CeV4O12 (Pbcn)
functional: DFT-HSE06
calculated lowest direct bandgap: 3.10 eV

BaAu2SnTe4 (I222)
functional: Boltzmann equation in the hybrid HSE06
fractional contribution of the wave-like channel to κph at T = 300 K (BTE, HSE06 force constants): 17.48 %
HSE06 Boltzmann-transport lattice thermal conductivity anisotropy (highest/lowest direction) at 300 K: 2.57
min. principal κL (300 K, BTE, HSE06): 0.21 W/m-K
HSE06-BTE average phonon linewidth normalized by frequency at 300 K: 6.01 %
directionally averaged HSE06 κL at 300 K: 0.37 W/m-K